With r2SCAN meta-GGA, we obtain for a free-standing 2D crystal of chromium sulfide CrS2 (remark: not the ground state) a density of states within about 0.2 eV of the Fermi energy of 0.656 states/eV per atom, a spin polarization around the Fermi energy of 84.86 % and a maximum local spin moment of 2.635 μ_B.
Calculations on intermetallic FeNi5 (C2/m) with r2SCAN meta-GGA yield a density of states within about 0.2 eV of the Fermi energy of 0.879 states/eV per atom, a spin polarization around the Fermi energy of -67.74 % and a maximum local spin moment of 2.976 μ_B.
With DFT (PBEsol), we obtain for FeMnPt4Ni4 (P4mm) (remark: not the ground state) a density of states within about 0.2 eV of the Fermi energy of 1.366 states/eV per atom, a spin polarization around the Fermi energy of -20.87 % and a maximum local spin moment of 2.801 μ_B.
Calculations on intermetallic Ru2CuAl6 (Immm) with DFT (PBEsol) yield a density of states within about 0.2 eV of the Fermi energy of 0.514 states/eV per atom.
With DFT (PBEsol), we obtain for Ni2NbGe2 (I4/mmm) a density of states within about 0.2 eV of the Fermi energy of 0.646 states/eV per atom, a G_H of 56.10 GPa, a VRH Young's modulus of 152.8 GPa, a c11 of 223.3 GPa, a c12 of 165.5 GPa and a c13 of 152.9 GPa.
With DFT (PBEsol), we obtain for the potassium scandium ruthenium oxide KScRu2O6 (P4/mmm) (at 3 gigapascals) a density of states within about 0.2 eV of the Fermi energy of 0.577 states/eV per atom.
With WC, we obtain for the yttrium rhodium phosphide YRh2P2 (P4/nmm) a density of states within about 0.2 eV of the Fermi energy of 0.501 states/eV per atom.
Calculations on Au4Hg3 (Immm) with r2SCAN+SOC yield a density of states within about 0.2 eV of the Fermi energy of 0.292 states/eV per atom.